PBEsol predicts that the band of the symmetric C-H stretch of CH3 bonded to Si (3 modes per cell) at the reacting site after the step N-H* + SiMe3(NMe2) → N-SiMe3* + HNMe2 on β-Si₃N₄(101̄0) covered with NH₂ (4.5 nm⁻²) and NH (4.5 nm⁻²) (1.3 nm² cell) (remark: not checked against measurements; the product may have lower forms) has an infrared intensity (per cell, field normal to the surface) of 4.1 km/mol.
HSE06 gives a palladium interstitial defect (Pdᵢ) in ZnTe a distance from the Pd atom to its nearest neighbour, Zn (charge +1) of 2.72 Å.
harmonic transition-state theory on RPBE//rev-vdW-DF2 gives the reaction MoCp(CO)2(NO)* + H* → Mo(CO)2(NO)* + CpH* on Mo(111) (remark: an adsorbate's ring lies on the surface, and has nearly left its metal; the saddle is only one stage's, and another may be higher; DFT didn't follow the whole path) a log10 of the forward rate constant in s⁻¹ (200 °C, per site at unit coverages) of -5.0, a log10 of the forward rate constant in s⁻¹ (300 °C, per site at unit coverages) of -1.8 and a log10 of the forward rate constant in s⁻¹ (400 °C, per site at unit coverages) of 0.4.
optB86b-vdW on r²SCAN geometries gives diffusion of interstitial nickel in NbC [Fm3̄m] (remark: not checked against measurements) a migration barrier (in all three dimensions) of 2.48 eV and a solution energy at the highest saddle (against bulk Ni) of 6.34 eV.
r²SCAN+rVV10 predicts that a free-standing (100) film of 8 cation layers cut from tetragonal (P42/nmc) HfO2 (indexed on a 3.6 × 3.6 × 5.2 Å cell, 2×1 cell, bare) (remark: this method missed its lab check; it may have no barrier to the lower form; only metastable) has a change from the bulk in the spacing between cation layers 7 and 8 (counted from the face with the higher vacuum level) of -15.2 %.
r2SCAN predicts that Se-doped 3C-SiC (F-43m) with 3.12% of the Si sites substituted (1.5×10²¹ cm⁻³) (periodic array of neutral dopants, at the undoped r2SCAN lattice, lowest competing form, site symmetry 3m) (remark: not checked against measurements) has an energy relative to the preferred form with site symmetry -43m of -0.02 eV, a mean nearest-neighbor distance of Se of 2.054 Å, a shortest nearest-neighbor distance of Se of 1.985 Å, a longest nearest-neighbor distance of Se of 2.259 Å, a displacement of Se from the lattice site of 0.06 Å and a magnetic moment per dopant of 0.72 μB.
r²SCAN+rVV10 gives hexafluoroacetylacetone (enol) adsorbed on α-cristobalite SiO2(101) with 4.9 F per nm² (coverage 0.61 per nm², intact) a deformation energy of the surface of 0.01 eV, a deformation energy of the adsorbate of 0.01 eV, an interaction energy of the deformed adsorbate and surface of -0.58 eV and a nonlocal dispersion term of the adsorption energy of -0.34 eV.
r²SCAN+rVV10 predicts that a regular Hf-O bond near the o-Hf₀.₅Zr₀.₅O₂(100)/a-Al₂O₃ interface (0.0 Å into the amorphous Al2O3 from interface 1, total charge 0, reaction: among the atoms of Hf-O + H2O, a step that breaks Al-O, Al-O, Al-O and O-H and forms Zr-O, Hf-O, Al-O, Al-O, Al-O and O-H) (remark: one path at one site in one model; a more direct path may be much lower; not checked against measurements) has a forward barrier of 1.17 eV and a reverse barrier of 1.08 eV.
RPBE//rev-vdW-DF2 gives Ir(cod)Cp adsorbed on Ir(111) precovered with 5.6 NH per nm² (1.61 nm² cell, cod: 1,5-cyclooctadiene) (remark: the same calculation in rev-vdW-DF2 missed its lab check on clean surfaces; the layer has a lower arrangement that the search missed; the search may have missed a lower arrangement of the layer; it binds differently on the clean surface) a change in adsorption energy from the clean surface (positive if weaker) of -0.24 eV.
LAK on r²SCAN geometries predicts that an O atom (bonded to 1 Ga and 3 Zn; 3.09 Å from the defect) at an O vacancy holding two H (charge +2; as one H on metal and a hydroxyl; the missing O was bonded to 1 In, 1 Ga and 2 Zn; nearest metals Ga at 1.9 Å, Zn at 2.0 Å, In at 2.6 Å, Ga at 3.3 Å and Zn at 3.5 Å) in amorphous In-Ga-Zn-O (In:Ga:Zn = 1:1:4) (remark: such values missed their lab check; a learned potential made the glass; the structure isn't a minimum in HSE06) has a quadrupole coupling C_Q of ¹⁷O of 2.89 MHz.
rev-vdW-DF2 predicts that the band of the bend of SiH bonded to three Si (8 modes per cell) beside the reacting site before the step GeCl4(g) → GeCl3* + Cl* (at two bonded surface atoms (bare Si and bare Si)) on H-terminated Si(110) (apart from the reaction site) (1.3 nm² cell) has a harmonic wavenumber (intensity-weighted mean) of 603 cm-1.
HSE06 on r²SCAN geometries predicts that an O atom (bonded to 3 Ga; 2.69 Å from the defect) at an O vacancy holding one H (charge +1; as H on metal; the missing O was bonded to 2 Ga and 1 Zn; nearest metals Ga at 1.8 Å, Ga at 2.2 Å, Zn at 2.4 Å, Ga at 2.9 Å and Ga at 3.1 Å) in amorphous Ga-Zn-O with Ga:Zn = 5:1 (remark: such values missed their lab check; a learned potential made the glass) has a quadrupole coupling C_Q of ¹⁷O of 6.13 MHz.
transition-state theory with Eckart tunneling on PW6B95-D3(BJ)//ωB97X-D3(BJ) gives the gas-phase ligand exchange Ni(EtCp)2 + AlCl3 → Ni(EtCp)Cl + Al(EtCp)Cl2 (remark: not checked against measurements; overstated, as the saddle lies below the reactants) a log10 of the rate constant in cm³ molecule⁻¹ s⁻¹ (100 °C, high-pressure limit) of -14.5, a log10 of the rate constant in cm³ molecule⁻¹ s⁻¹ (200 °C, high-pressure limit) of -13.2, a log10 of the rate constant in cm³ molecule⁻¹ s⁻¹ (300 °C, high-pressure limit) of -12.7 and a log10 of the rate constant in cm³ molecule⁻¹ s⁻¹ (400 °C, high-pressure limit) of -13.0.
r2SCAN gives a complex of magnesium replacing beryllium and a beryllium vacancy defect (Mg_Be–Vac_Be) in bromellite (BeO) (in the lowest form on its migration path) (remark: a rival form or path lies close; not checked against measurements) a lowest principal value of the elastic dipole (positive if it expands the crystal) (charge -2, Fermi level at the valence band top) of 8.9 eV, a middle principal value of the elastic dipole (positive if it expands the crystal) (charge -2, Fermi level at the valence band top) of 24.2 eV and a highest principal value of the elastic dipole (positive if it expands the crystal) (charge -2, Fermi level at the valence band top) of 24.4 eV.
r²SCAN+rVV10 predicts that (Sc, F) co-substituted perovskite BaTiO₃ (1 Sc on Ti sites and 1 F on O sites per 8 formula units) (lowest arrangement found, stress-free, space group Cm) (remark: not checked against measurements) has an effective coordination number of Ti of 5, a largest displacement of Ti from its ideal site of 0.22 Å, a mean bond length of Sc of 2.081 Å, a shortest bond of Sc of 2.044 Å, an effective coordination number of Sc of 6 and a largest displacement of Sc from its ideal site of 0.05 Å.
r²SCAN-D4//ωB97X-D3(BJ) predicts that the gas-phase dissociative ionization e⁻ + Mo(C2Me2)(CO)5 → Mo(C2Me2)(CO)4⁺ + CO + 2 e⁻ (C2Me2: 2-butyne) (remark: not checked against measurements) has a thermochemical threshold energy at 0 K of 8.51 eV.
RPBE gives interstitial O hopping along the Σ5 (210)[001] symmetric tilt grain boundary in RuAl with the CsCl structure (remark: not checked against measurements) a segregation energy from the same defect in bulk RuAl (negative if bound) of -0.88 eV.
r²SCAN on HSE06 geometries gives a complex of carbon replacing aluminum and yttrium replacing aluminum (C_Al–Y_Al) in alpha-Al₂O₃ (charge 0, spin 1/2, about C1 symmetry, nucleus: O with 1 C at 1.39 Å and 3 Al at 1.99 to 2.20 Å, 1.39 Å from the atom with the most spin) (remark: in a test radical the isotropic part was over 25% off the all-electron value) an isotropic ¹⁷O hyperfine coupling a of -23.4 MHz and an axial ¹⁷O hyperfine coupling b (A∥ = a + 2b) of -13.8 MHz.
CCSD(T)//ωB97X-D3(BJ) gives the gas-phase ion-pair formation e⁻ + Se(tBu)2 → Se(tBu)⁻ + tBu⁺ + e⁻ (remark: not checked against measurements) a thermochemical threshold energy at 0 K of 7.31 eV.
binary-encounter-Bethe (BEB) theory on G0W0 levels//ωB97X-D3(BJ) gives gaseous Si(OMe)3(StBu) (name: (tert-butanethiolato)trimethoxysilane) (remark: not checked against measurements) a total electron-impact ionization cross section at 10 eV of 0.195 Å², a total electron-impact ionization cross section at 12 eV of 1.09 Å², a total electron-impact ionization cross section at 15 eV of 4.20 Å², a total electron-impact ionization cross section at 20 eV of 11.3 Å², a total electron-impact ionization cross section at 30 eV of 21.9 Å² and a total electron-impact ionization cross section at 50 eV of 30.8 Å².
PBEsol ΔSCF on r²SCAN+rVV10 geometries gives a surface Ta atom (bonded to H and 10 Ta, and to C of the adsorbate; 0.1 Å above the adsorbate-free surface's top heavy atom; one of 5 alike) beside reacted AlMe3 (split into C2H5Al (on Ta), H (on Ta) and CH3 (on Ta)) on uncovered (110) face of tantalum (coverage 0.81 per nm²) (remark: its lab check passed, but had no case like this; other products may be lower) a core-level Ta 4f7/2 binding energy (from the Fermi level, calibrated to one measured line) of 22.00 eV and a core-level Ta 4f7/2 binding-energy shift (relative to the substrate's own line) of 0.44 eV.
r²SCAN+rVV10//rev-vdW-DF2 predicts that H₂_ads + I_ads -> HI_ads + H_ads on Mo₅Si₃(110) (Si-terminated) (remark: the same calculation in rev-vdW-DF2 missed its lab check) has an activation barrier from the separately adsorbed reactants of 1.40 eV.
HSE06 ΔSCF on r²SCAN+rVV10 geometries gives a surface Mg atom (bonded to 3 O, and to F of the adsorbate; 0.6 Å above the adsorbate-free surface's top heavy atom) beside reacted XeF2 (split into Xe (with no bond to the surface) and 2 × F (on Mg)) on bare MgO(100) (coverage 0.71 per nm²) (remark: its lab check passed, but had no case like this; its calibration, in a metal, may not carry over; other products may be lower) a core-level Mg 2p3/2 binding energy (from the vacuum level of the adsorbate-free surface, calibrated to one measured line) of 54.48 eV.
r²SCAN+rVV10 predicts that the reaction Ge-H* + AlMe2(OiPr) → Ge-Me* + AlHMe(OiPr) (ligand's swap with surface hydrogen) on germanium (100)-(2×1) surface, dimer dangling bonds each saturated by one H (1.28 nm² cell) (remark: not checked against measurements) has an adsorption energy before reaction (negative if bound) of -0.62 eV, a reaction energy (from the separated reactants to the separated products) of 0.14 eV, a reaction energy (from the separated reactants to the adsorbed products, before desorption) of -0.39 eV and a desorption energy of the gaseous product of 0.53 eV.
HSE06 gives a palladium interstitial defect (Pdᵢ) in γ-InSe [R3m] (with the pure elements as reservoirs) (remark: a lower state may be missing; a hybrid suits this metal reservoir poorly; not checked against measurements) a formation energy with Fermi level in mid gap of -0.07 eV, a most stable charge with Fermi level in mid gap of 0.00 e, a formation energy with Fermi level at valence band top (charge +1) of -0.18 eV and a formation energy with Fermi level at valence band top (charge 0) of -0.07 eV.
r2SCAN gives a Ga atom (bonded to 4 O; 3.25 Å from the defect) at an O vacancy holding one H (charge +1; as H on metal; the missing O was bonded to 1 Ga and 3 Zn; nearest metals Zn at 1.7 Å, Zn at 2.3 Å, Zn at 2.5 Å, Zn at 2.6 Å and Ga at 3.3 Å) in amorphous Ga-Zn oxide (Ga:Zn = 1:2) (remark: not checked against measurements; a learned potential made the glass; includes a lasting rearrangement of the glass; without the cell's charged background, about 0.2 eV higher per unit of positive charge; with the core hole its sign may differ) an initial-state Ga 1s binding-energy shift (relative to its element's mean in the defect-free film) of -0.05 eV and an initial-state Ga 1s binding-energy shift (relative to the same atom without the defect) of 0.12 eV.
DD-PBE0 on HSE06 geometries gives a complex of vanadium replacing silicon and a hydrogen interstitial defect in 4H-SiC [P6₃mc] (4H polytype, charge +1, spin 1/2, on the quasi-cubic site of Si, about C1 symmetry, nucleus: Si with 4 C at 1.85 to 1.95 Å and 1 V at 2.62 Å, 2.62 Å from the atom with the most spin) a net spin on the atom (in its Voronoi cell) of 0.018 electrons.
transition-state theory on rev-vdW-DF2//r²SCAN+rVV10 predicts that the etch step CH3Cl(g) → CH3 (on 1 As) + Cl (on 1 In) (CH3Cl breaking its C-Cl bond) on bare (110)-oriented InAs substrate (1.57 nm² cell) (remark: not checked against measurements) has a log10 of the rate of crossing the barrier in s⁻¹ (from the gas at 1 Torr, per free site, 25 °C) of 0.4, a log10 of the rate of crossing the barrier in s⁻¹ (from the gas at 1 Torr, per free site, 250 °C) of 1.1, a log10 of the rate of crossing the barrier in s⁻¹ (from the gas at 1 Torr, per free site, 600 °C) of 1.8, a log10 of the rate constant of crossing the barrier in s⁻¹ (from the adsorbed state, 25 °C) of 3.1, a log10 of the rate constant of crossing the barrier in s⁻¹ (from the adsorbed state, 250 °C) of 6.8 and a log10 of the rate constant of crossing the barrier in s⁻¹ (from the adsorbed state, 600 °C) of 8.8.
HSE06 gives cerium replacing zirconium (Ce_Zr) in ordered Hf₀.₅Zr₀.₅O₂ [Cmmm] (remark: not checked against measurements) an emission width at 300 K (hole capture at charge -1) of 0.73 eV.
DD-PBE0 on HSE06 geometries predicts that a complex of yttrium replacing lanthanum and an oxygen vacancy defect (Y_La–Vac_O) in hexagonal La₂O₃ (charge -1, spin 1/2, on the O site with 6 La at a mean 2.73 Å, about C1 symmetry, nucleus: La with 7 O at 2.31 to 2.76 Å, 6.74 Å from the atom with the most spin) (remark: this charge is never the stable one; the defect's images may have set the spin's place; the isotropic part lacks core polarization) has an isotropic ¹³⁹La hyperfine coupling a of 17.9 MHz and an axial ¹³⁹La hyperfine coupling b (A∥ = a + 2b) of -0.30 MHz.
r²SCAN ΔSCF on HSE06 geometries predicts that an O atom (bonded to 1 H at 0.97 Å, 1 Al at 1.96 Å and 2 In at 2.19 to 2.46 Å; bonded to the added H; 0.5 Å into the amorphous Al2O3 from the interface) at interstitial H (charge +1; 1.2 Å into the amorphous Al2O3 from the interface) in a stack of amorphous Al₂O₃ film on amorphous In₃GaZn₂O₈ (remark: atoms' shifts narrowly missed their lab check; one small model of the interface; includes a wider rearrangement of the stack) has a core-level O 1s binding-energy shift (relative to the mean line inside the amorphous Al2O3 without the defect) of 1.14 eV.
dielectric-dependent range-separated hybrid r²SCAN gives As adsorbed on free-standing single-layer 2H-WSe₂ a most stable charge with Fermi level in mid gap of 0.00 e, a highest stable charge of 1 e and a lowest stable charge of -1 e.